Ga1 Sb1 Se2 Te1 [Cm], sheet, N = 2 layers; r²SCAN+D3(BJ) (remark: doubtful); work function φ: 5.2 eV
clinopyroxene MgGeO3 [C2/c], Li substituting for Mg (site 1 of 2), 25% Li; revPBE+D3; total spin magnetic moment of the cell: 1 μB; maximum local spin moment: 0.256 μB
perovskite-type ScRh3B, neutral vacant scandium site (VSc), 40-atom host supercell; rSCAN; density of states within about 0.4 eV of the Fermi energy: 0.636 states/eV per atom
Al6 As2 P1 Sb3 [Cm], (010) surface, slab thickness = 12.5 Å; PBEsol; IP: 5.0 eV
Ge4SSeTe2 [Pm], neutral Te-on-Se antisite, under -1.5% of biaxial strain in the (010) plane (on the ordered crystal's own axes), 32-atom cell; HSE06@PBE; calculated max. energy gap near EF: 0.344 eV; calculated ε(lowest unoccupied) − ε(highest occupied): 0.344 eV
Ge2 Ni1 Pd1 [Pmn21], (100) surface, slab thickness = 3.5 Å; r2SCAN; surface energy γ: 1.1 J/m^2
Pt2 S1 Se2 Te1 [Cm], (010) surface, slab thickness = 3.8 Å; PBEsol; calculated energy gap: 0.6 eV
Li8 O1 S3 [Pm-3m]; PBE; εs: 12
Mg3 O2 Se1 [P-3m1], nitrogen-for-oxygen substitution (NO), 1 out of 8; PBE; unit-cell edge length a: 3.258 Å; c lattice constant: 8.426 Å; mean dopant–neighbour distance over the 6 closest atoms: 2.160 Å; atomic volume change ΔΩ/Ω0: -1.091 %
Cu, (110) surface, slab thickness = 11.3 Å; PBEsol; mean distance to the closest neighbouring atom: 2.468 Å; distance between the top and bottom atomic planes of the slab: 9.883 Å; shortest interatomic distance: 2.443 Å
anti-NiAs-type NbN; PBEsol; unit-cell edge length a: 2.957 Å; c lattice constant: 5.506 Å; density: 8.515 g/cc; mean distance to the closest neighbouring atom: 2.193 Å; average distance from N to its 6 nearest neighbors: 2.193 Å; vs lab value: a = 2.968, c = 5.548 Å (hexagonal); NbN (hexagonal): density = 8.4 g/cm³
WGeSi [I4mm], Sn substituting for Ge, 1 in 9; vdW-DF-cx; density of states within about 0.4 eV of the Fermi energy: 0.194 states/eV per atom
C [R-3m], sheet, N = 3 layers; rev-vdW-DF2; mean distance to the closest neighbouring atom: 1.423 Å; height difference Δz between the highest and lowest atoms: 6.838 Å; mean interlayer d-spacing: 3.419 Å
hexagonal BaI2, tellurium-for-iodine substitution (TeI) (11-fold site), with 8.33% tellurium; PBEsol; total spin magnetic moment of the cell: 1 μB
Al8 Cu1 Pt3 [Cmmm], gallium-for-aluminum substitution (GaAl) (next to 4 Pt), 1 out of 16; optB88-vdW; density of states within about 0.4 eV of the Fermi energy: 0.366 states/eV per atom
GaAl2As2P [Cm], (010) surface, 8.0 Å film; MS2; EA: 4.2 eV